DFT results

Calculations on Ca2AgNiN2 (Pmmm) with r²SCAN yield an average atomic basin volume of silver from Bader analysis of 21.8 Å³, an average atomic basin volume of calcium from Bader analysis of 13.0 Å³, an average atomic basin volume of nickel from Bader analysis of 18.8 Å³ and an average atomic basin volume of nitrogen from Bader analysis of 14.6 Å³. With r2SCAN+rVV10, we obtain for K2Y2NpSe6 (C2/m) an average atomic basin volume of potassium from Bader analysis of 22.2 Å³, an average atomic basin volume of yttrium from Bader analysis of 15.2 Å³, an average atomic basin volume of neptunium from Bader analysis of 20.2 Å³ and an average atomic basin volume of selenium from Bader analysis of 39.7 Å³.